Calculated properties

Formula & Symmetry & System & Method & Remark & E$_{surf}$ [J m⁻²] \\
\hline
vacancy-ordered double perovskite cesium zirconium chloride & - & (111)-oriented surface, 12.0 Å thick film & TPSS & doubtful: it includes the strain energy of another functional's geometry & 0.0 \\
CsCaSbBr$_6$ & P312, no. 149 & (11$\bar{2}$0)-oriented surface, 7.3 Å thick film & r2SCAN+SOC & doubtful: it includes the strain energy of another functional's geometry & 0.1 \\
YHOSe & P21/m & (100) surface, 10.3 Å film & r2SCAN meta-GGA & - & 0.5 \\
Ba3MnN3 & P63/m & (0001) surface, 10.9 Å film & DFT (PBEsol) & - & 0.5 \\